Calculated properties

- amorphous phase of In-Ga-Zn-O with 2:1:1 cation stoichiometry, O atom (bonded to 2 In and 1 Ga; 3.74 Å from the defect) at interstitial H (charge -1; as a hydroxyl; nearest metals Ga at 2.3 Å, Zn at 2.5 Å, In at 2.7 Å, In at 2.8 Å and Zn at 2.8 Å): LAK on r2SCAN geometries (remark: such values missed their lab check; a learned potential made the glass; it may ionize in a larger cell; metals trap two of the electrons, and in HSE06 such forms are almost never as stable as charge +1; includes a lasting rearrangement of the glass) quadrupole coupling C_Q of ¹⁷O 3.98 MHz
- reaction of F⁻(aq) with the low-k SiOCH model cluster SiF3-CH3 that breaks the Si–C bond, with 2 extra explicit water molecules and 1 M etchant, via an associative route: r2SCAN-D4/SMD//B3LYP-D4 (remark: this method missed its lab check) Gibbs energy of the reactant complex relative to the separated reactants (25 °C) 33.5 kJ/mol, Gibbs energy of the intermediate relative to the separated reactants (adduct, 25 °C) -20.3 kJ/mol, Gibbs energy of the second transition state relative to the separated reactants (Si-O forms, Si-C breaks and H transfer, 25 °C) 95.3 kJ/mol, Gibbs energy of the product complex relative to the separated reactants (25 °C) -124.4 kJ/mol
- a-InGaZnO4 (6.9 OH/nm²), Cl atom (bonded to Al, and to Zn of the surface; accepting an H bond from O) of intact adsorbed AlMe2Cl, coverage = 0.86/nm2: PBEsol ΔSCF on r2SCAN+rVV10 geometries (remark: its lab check passed, but had no case like this; one small patch, and a learned potential made the glass; the surface is metastable, as it has a lower form; a bond of the surface opens) core-level Cl 2p3/2 binding energy (from the vacuum level of the adsorbate-free surface, calibrated to one measured line) 204.06 eV
- α-quartz silicon(IV) oxide (P3_221), carbon-boron pair (C_O–B_Si), charge +1, atom: B with 2 O at 1.33 to 1.34 Å and 1 C at 1.59 Å, part of the defect: PBEsol ΔSCF on r2SCAN geometries (remark: such values missed their lab check, which had only other elements) core-level B 1s binding-energy shift (relative to B on Si's site at charge -1) 1.70 eV
- diffusion of the interstitial C along the Σ3 (111)[1-10] symmetric tilt grain boundary in CsCl-type RuAl: RPBE (remark: not checked against measurements) migration barrier (along [1-10]) 0.94 eV, migration barrier (along [11-2]) 0.94 eV, migration barrier in the easiest direction minus the bulk's -0.61 eV, migration barrier in the easiest direction minus the bulk's, plus the segregation energy -0.28 eV
- amorphous In-Zn oxide (In:Zn = 1:1), In atom (with a share of the trapped electrons; neighbours O at 2.22, 2.33 and 2.38 Å; nearest metal Zn at 3.20 Å; 1.74 Å from the defect) at an O vacancy (charge 0; the missing O was bonded to 2 In and 1 Zn; nearest metals In at 1.7 Å, Zn at 2.0 Å, In at 2.2 Å, In at 3.1 Å and Zn at 3.8 Å): HSE06 ΔSCF on r2SCAN geometries (remark: not checked against measurements; a learned potential made the glass) core-level In 3d binding-energy shift (relative to its element's mean in the defect-free film) -0.18 eV
- clean TiN(100) surface, MoCl5 adsorbed on a full inhibitor layer of CF3COOH (bound by CF3COOH → C2O2F3* + ½ H2; 5.6 per nm²), less one molecule per cell,, surface cell area 1.78 nm²: r2SCAN+rVV10 shortest distance from the molecule's Cl to an inhibitor's F 3.09 Å, height of the precursor's Mo above the undisturbed layer's top heavy atom 2.0 Å, net Bader charge of the adsorbed molecule -0.14 e
- proton bound to O at the 180° domain wall on (11-20) in R3c LiTaO3, Y wall, q = +1, defect at rhombohedral fractional coordinates (0.25, 0.625, 0.875) of the non-polar parent, wall area per defect 81 Å²: r2SCAN on r2SCAN+rVV10 geometries (remark: not checked against measurements; a deeper place may be missing; uncorrected for its images' field, which can attract the wall) binding energy to the wall (positive if they attract) 0.084 eV
- the gas-phase dissociation ZnF(NH2) → Zn(NH2) + F: ωB97M-V//ωB97X-D3(BJ) (remark: not checked against measurements) bond dissociation energy at 0 K 5.40 eV
- the reaction SiH4* + Cl* → SiH3* + HCl* on Si-terminated TiSi(210) (axes b < c < a): r2SCAN+rVV10//rev-vdW-DF2 (remark: not checked against measurements) reaction energy (each species adsorbed separately) 1.17 eV
- reaction MoH2(EtCp)2* → MoH2(cyclo[C(CHCH3)CHCHCHCH])(EtCp)* + H* on Mo(110): harmonic transition-state theory on rev-vdW-DF2 (remark: this method missed its lab check on barriers; it probably has a faster way to split) log10 of the forward rate constant in s⁻¹ (200 °C) 10.7, log10 of the forward rate constant in s⁻¹ (300 °C) 11.0, log10 of the forward rate constant in s⁻¹ (400 °C) 11.3, log10 of the backward rate constant in s⁻¹ (300 °C, per site at unit coverages) 4.0, log10 of the reaction probability per collision from the gas (300 °C) 0.0
- the gas-phase reaction SiCl3(CH2CH2CH3) + Si(CH3)(OSiH3)3 → SiCl2(CH3)(CH2CH2CH3) + SiCl(OSiH3)3, second reactant: a molecular model of a methyl; surface modeled: a low-k organosilicate: ωB97X-D3(BJ) Si-C distance (new bond in the first product) 1.85 Å, Si-C Mayer bond order (new bond in the first product) 1.18, Hirshfeld charge on the Si in the first product 0.38 e, Si-Cl distance (new bond in the second product) 2.06 Å, Si-Cl Mayer bond order (new bond in the second product) 1.12, Hirshfeld charge on the Si at the reaction site in the second product 0.57 e